HISS predicts that the (0001) surface plane of CmCl3 (No. 176) (thickness t = 6.2 Å) has an ionization energy of 8.14 eV. SG4 gives the (100) surface of LiCl2 (P-1) (10.5 Å film) an ionization energy of 6.93 eV. rev-vdW-DF2 predicts that a sheet of Hf3TiS6Se2 (Cm) (1 layer) has an ionization energy of 6.08 eV. hybrid DFT (HSE06) predicts that the (100) surface of Cs2SnCl4Br2 (I4/mmm) (3.8 Å film) has an ionization energy of 7.52 eV. DFT (r2SCAN) predicts that the (010) surface plane of Al4GaPAs4 (No. 44) (thickness t = 10.0 Å) has an ionization energy of 5.59 eV. DFT (r2SCAN) predicts that a thin (100)-oriented layer of PtSiS (about 9 Å thick, with oxygen in place of the outermost sulfur) has an ionization energy of 5.58 eV. DFT (r2SCAN) gives the (110) surface plane of cesium hexachloroselenate(IV) (No. 225) (thickness t = 7.3 Å) an ionization energy of 6.98 eV. HSE06+D3(BJ) gives a freestanding sheet of RhTeCl (No. 12) (2 monolayers) an ionization energy of 6.10 eV. hybrid DFT (HSE06) gives the (100) surface of GdVO4 (I41/amd) (7.2 Å film) an ionization energy of 8.32 eV. HSE12 gives the (11-20) surface plane of AuCs5As2 (No. 166) (thickness t = 12.3 Å) an ionization energy of 2.00 eV. DFT (LDA) gives a neutral missing tungsten atom in a sheet of MoWS2Te2 (supercell of 36 atoms) (remark: doubtful) an ionization energy of 4.54 eV. N12 gives the (001) surface of MgZnSi2O6 (C2/c) (5.0 Å film) an ionization energy of 5.82 eV.